MoAu3P2 [P4/mmm]; r2SCAN+rVV10; formation energy 0.0 eV per atom
Sr2Ag2BiAs [Pmmn], (111) surface; r2SCAN+rVV10; ionization energy 3.1 eV
MnNi2 [I41/amd]; r2SCAN meta-GGA; bulk modulus 174 GPa
hexagonal Fe2NiSb2 [P-6m2, hexagonal]; r2SCAN meta-GGA; computed band gap 0.0 eV